At the DD-RSH-CAM level, B(Mo) in 2H-MoTe2 in P6_3/mmc (remark: this charge state isn't settled) shows a d_min(B–Te), q = 0 of 2.24 Å, a displacement of B from the lattice site in charge state 0 of 0.98 Å, a d_min(B–Te), q = -1 of 2.24 Å, a displacement of B from the lattice site in charge state -1 of 0.95 Å, a d_min(B–Te), q = -2 of 2.23 Å and a displacement of B from the lattice site in charge state -2 of 0.89 Å.